compound, functional, remark, ΔE_rxn (species adsorbed separately) [eV]
elementary step CHNH2* + * → CHNH* + H* on TaSi2(10-12) with Si termination, optB88-vdW//rev-vdW-DF2, not checked against measurements; the surface itself rearranges, -0.25